## C16H20CuMo6N6O22 (space group #2)
r²SCAN+rVV10 results
site moments (Cu): 0.73 μB

## ZrSnB2O6 (space group #148)
r2SCAN results
quadrupole coupling size (O): 3.25 MHz
highest NQR line (O): 0.874 MHz

## InZn3Pt4Sr2 (space group #115)
r2SCAN results
calculated band gap: 0.00 eV

## CdRh2Th (space group #123)
r2SCAN results
states at the Fermi level per eV per atom of its element (Th 6d): 0.31
states at the Fermi level per eV per atom of its element (Th 5f): 0.076
states at the Fermi level per eV per atom of its element (Rh 4d): 0.11
states at the Fermi level per eV per atom of its element (Cd 4d): 0.011

## UTl2RbI6 (space group #146)
r²SCAN+U results
volume: 50.6 Å³ per atom

## ordered W0.25Mo0.75 (space group #223)
r2SCAN results
formation energy: 0.10 eV per atom

## AmBrCl (space group #62)
r²SCAN+rVV10 results
field gradient Vzz (Br): -5.34 ×10²¹ V/m²
field gradient's asymmetry (Br): 0.05
quadrupole coupling size (Br): 39.9 MHz
highest NQR line (Br): 19.9 MHz
field gradient Vzz (Cl): 2.64 ×10²¹ V/m²
field gradient's asymmetry (Cl): 0.14

## Bi5AuCa6 (space group #65)
r²SCAN+rVV10 results
mean Bader basin volume (Ca): 15.3 Å³
mean Bader basin volume (Au): 36.7 Å³
mean Bader basin volume (Bi): 44.5 Å³

## AgCu7 (space group #123)
r2SCAN results
remark: metallic, and in good metals electrons carry most of the heat
electronic thermal conductivity by Wiedemann Franz at 300 K: 340 W/(m K)
bulk over shear modulus: 3.05
longitudinal sound speed: 4.82 km/s
transverse sound speed: 2.30 km/s
mean sound speed: 2.59 km/s
Debye temperature: 335 K
minimum lattice thermal conductivity: 0.99 W/(m K)

## C9H10HoNO9 (space group #2)
r²SCAN+rVV10 results
volume: 9.7 Å³ per atom

## Cs2RbV3F12 (space group P-1)
r²SCAN+U results
shear modulus: 20.0 GPa
Young's modulus: 50.0 GPa
Poisson ratio: 0.25
density: 3.94 g/cm³
hydrostatic bulk modulus: 30.6 GPa
universal anisotropy index: 0.88

## AlPd4Y5 (space group #123)
r2SCAN results
unscreened plasma energy of free electrons: 4.70 eV
least unscreened plasma energy over polarisations: 3.60 eV
lowest plasmon: 11.42 eV
plasmonic quality −ε1/ε2 at 633 nm: 0.22
sunlight absorbed by an opaque piece: 41 %
daylight through a 10 nm film: 37 %

## GaPtLaSi (space group #63)
r2SCAN results
interband ε2 (3 eV): 10
interband ε2 (5 eV): 8.5

## AuTbGe (space group #186)
r2SCAN results
shear modulus: 50.1 GPa
Young's modulus: 129 GPa
Poisson ratio: 0.29
density: 11.3 g/cm³
hydrostatic bulk modulus: 98.1 GPa
universal anisotropy index: 0.31

## NH4ZrF5·H2O (space group #14)
r²SCAN+rVV10 results
electrons per atom (filled shells, N 2p): 4.2
band centre from the valence band top (filled shells, N 2p): -5.57 eV
electrons per atom (filled shells, H 1s): 0.4
band centre from the valence band top (filled shells, H 1s): -5.65 eV
electrons per atom (filled shells, Zr 4d): 1.5
band centre from the valence band top (filled shells, Zr 4d): -3.08 eV

## GaZn6Ag (space group #148)
r2SCAN results
width of hyperbolic range: 0.00 eV
mean interband ε2 from 800 to 2500 nm: 73